Within r2SCAN, F on O's site in amorphous InGaZnO4 of low density (5.53 g/cm³) (at an O site originally bonded to Zn at 2.07 Å, In at 2.09 Å, In at 2.15 Å, Zn at 2.17 Å) (remark: a learned potential made the glass; not checked against measurements; one site in one model) is found to have a Fermi level, counted upwards from the conduction band minimum, at which the ion takes two electrons and parts into a neutral O vacancy and a distant ion (charge +1) of 0.35 eV.